Calculated properties

compound & space group & method & result \\
\hline
Sc2Ni3RhSi4 & P-4m2 & r2SCAN & states at the Fermi level per eV per atom of its element (Sc 3d) 0.64; states at the Fermi level per eV per atom of its element (Ni 3d) 0.30; states at the Fermi level per eV per atom of its element (Rh 4d) 0.41; states at the Fermi level per eV per atom of its element (Si 3p) 0.24 \\
Y$_{2}$Ni$_{4}$GaSn$_{3}$ & P-4m2 & r2SCAN & states at the Fermi level per eV per atom of its element (Y 4d) 0.73; states at the Fermi level per eV per atom of its element (Ni 3d) 0.63; states at the Fermi level per eV per atom of its element (Ga 4s) 0.033; states at the Fermi level per eV per atom of its element (Ga 4p) 0.35; states at the Fermi level per eV per atom of its element (Sn 5s) 0.025; states at the Fermi level per eV per atom of its element (Sn 5p) 0.38 \\
V$_{4}$GaC$_{2}$S & P-6m2 & r2SCAN & states at the Fermi level per eV per atom of its element (V 3d) 1.18; states at the Fermi level per eV per atom of its element (Ga 4s) 0.017; states at the Fermi level per eV per atom of its element (Ga 4p) 0.14; states at the Fermi level per eV per atom of its element (C 2p) 0.059; states at the Fermi level per eV per atom of its element (S 3p) 0.099 \\
La$_{5}$Al$_{2}$Sn$_{2}$ & Cmce & r2SCAN & states at the Fermi level per eV per atom of its element (La 5d) 0.57; states at the Fermi level per eV per atom of its element (La 4f) 0.081; states at the Fermi level per eV per atom of its element (Al 3p) 0.70; states at the Fermi level per eV per atom of its element (Sn 5s) 0.010; states at the Fermi level per eV per atom of its element (Sn 5p) 0.52 \\
Mn$_{2}$IrO$_{6}$ & Pnnm & r2SCAN+U & states at the Fermi level per eV per atom of its element (Mn 3d) 0.044; states at the Fermi level per eV per atom of its element (Ir 5d) 0.13; states at the Fermi level per eV per atom of its element (O 2p) 0.022 \\
CaMg2Pt & Cmcm & r2SCAN & states at the Fermi level per eV per atom of its element (Ca 3d) 0.57; states at the Fermi level per eV per atom of its element (Pt 5d) 0.15 \\
LaIrSn3 & I4mm & r2SCAN & states at the Fermi level per eV per atom of its element (La 5d) 0.29; states at the Fermi level per eV per atom of its element (La 4f) 0.13; states at the Fermi level per eV per atom of its element (Ir 5d) 0.29; states at the Fermi level per eV per atom of its element (Sn 5s) 0.044; states at the Fermi level per eV per atom of its element (Sn 5p) 0.21 \\
Pd$_{4}$ZnAl$_{3}$ & R-3m & r2SCAN & states at the Fermi level per eV per atom of its element (Pd 4d) 0.22; states at the Fermi level per eV per atom of its element (Zn 3d) 0.009; states at the Fermi level per eV per atom of its element (Al 3p) 0.36 \\
Sc$_{2}$Rh$_{5}$InGe$_{2}$ & P4/mbm & r2SCAN & states at the Fermi level per eV per atom of its element (Sc 3d) 0.36; states at the Fermi level per eV per atom of its element (Rh 4d) 0.24; states at the Fermi level per eV per atom of its element (In 5s) 0.035; states at the Fermi level per eV per atom of its element (In 5p) 0.12; states at the Fermi level per eV per atom of its element (Ge 4s) 0.065; states at the Fermi level per eV per atom of its element (Ge 4p) 0.14 \\
MgZr2Rh3 & P4/mmm & r2SCAN & states at the Fermi level per eV per atom of its element (Zr 4d) 0.53; states at the Fermi level per eV per atom of its element (Rh 4d) 0.45 \\
Ni$_{2}$Rh$_{9}$Ir & P4/mmm & r2SCAN & states at the Fermi level per eV per atom of its element (Ni 3d) 0.80; states at the Fermi level per eV per atom of its element (Rh 4d) 0.97; states at the Fermi level per eV per atom of its element (Ir 5d) 1.05 \\
Ba3In8Al3 & C2/m & r2SCAN & states at the Fermi level per eV per atom of its element (Ba 5d) 0.44; states at the Fermi level per eV per atom of its element (In 5s) 0.083; states at the Fermi level per eV per atom of its element (In 5p) 0.31; states at the Fermi level per eV per atom of its element (Al 3p) 0.26 \\